At the ωB97M-V//r2SCAN+rVV10 level, the reaction Hf* + 4 F* + 4 Sn(acac)2(g) → Hf vacancy + Hf(acac)4(g) + 4 SnF(acac)(g) at a top Hf atom (originally bonded to 6 F) on amorphous-state HfOF$_{2}$ (in-plane supercell area: 1.39 nm2) (remark: r2SCAN+rVV10 missed its lab check on which materials etch; one site of one small amorphous model) shows an overall energy of reaction per atom etched of 2.03 eV.

At the PBEsol on r2SCAN+rVV10 geometries level, an orthorhombic (Pca2_1) ZrO$_{2}$(001) ferroelectric capacitor with W(110) electrodes at zero bias (8 cation planes thick, bcc W strained to fit the film, abrupt single-domain model, polarization counted from cubic fluorite, with 1/2 F added for each outermost cation at its top interface, at the bottom electrode) (remark: the same calculation in r2SCAN+rVV10 missed its lab check; includes any change in the interface's bonding) shows a ferroelectric modulation of the electron barrier height (polarisation away from minus towards the electrode) of -0.28 eV.